Calculated properties

Formula	Space group	Case	Theory	Remark	Result	experimental value
Lu1 Ni2 Si2	I4/mmm	ε = +2% along [100], all other strain components zero	HSE03+SOC	-	calculated energy gap 0.00 eV	-
La2Cu2GeSn	P3m1	on the lattice of Y2Cu2GeSn	DFT-LDA	-	density of states N(E) averaged over approximately E_F ± 0.2 eV 0.165 states/eV per atom	-
Cu2 Ga1 Mn1	Fm-3m	-	GGA-PBEsol	-	elastic constant C12 140.0 GPa; elastic constant C44 103.5 GPa; max. atomic spin moment m_s 3.426 μ_B; polycrystalline Poisson's ratio ν (Hill average) 0.382	-
t-hafnium oxide	-	under uniaxial strain of -1% in the [110] direction	r2SCAN meta-GGA	-	a-axis length 3.563 angstrom; lattice parameter c 5.212 angstrom; volumetric mass density 10.56 g/cc; mean NN distance 2.055 angstrom; shortest Hf–X distance (X in the first shell) 2.055 angstrom; longest Hf bond length in the first coordination shell 2.055 angstrom	unstrained HfO2 (tetragonal, P42/nmc): density 10.1 g/cm³
Pb3 S5 Sn2	Immm	-	r2SCAN meta-GGA	-	a-axis length 4.178 angstrom; unit-cell parameter b 5.917 angstrom; lattice parameter c 20.91 angstrom; volumetric mass density 6.549 g/cc; mean NN distance 2.927 angstrom	-
Pt1 Si1 Zn2	P6_3/mmc	at the lattice parameters of PtZn2Al	HSE06 hybrid DFT	-	density of states N(E) averaged over approximately E_F ± 0.2 eV 0.160 states/eV per atom	-
ordered Hf0.75Ti0.25Zn	Im-3m	-	PBEsol+SOC	doubtful: it includes the strain energy of another functional's geometry	ΔE_mix vs. P4/mmm TiZn and P4/mmm HfZn 12.65 meV/atom	-
Ga1 Si1 Sr1 Zn2	I4mm	-	optB86b-vdW	-	density of states N(E) averaged over approximately E_F ± 0.2 eV 0.249 states/eV per atom	-
O1 P1 Sc1 Zn1	R-3m	-	GGA-PBEsol	doubtful	ε_s 24.8	-
Pb3 Se4 Zn1	P4/mmm	-	HISS	-	average electron effective mass 0.36 m_0	-
Ni2 Ta1	P6/mmm	-	r2SCAN meta-GGA	-	volumetric mass density 12.87 g/cc; mean NN distance 2.459 angstrom; a-axis length 4.111 angstrom; lattice parameter c 2.630 angstrom; average distance from the Ta site to its 14 nearest neighbors 2.702 angstrom	-
ordered InP0.2Sb0.8	R3m	(0001)-plane biaxial strain: +3%	MACE-MPA-0 (machine-learned potential)	without LO-TO splitting	ω_max(Γ) 269 cm-1	-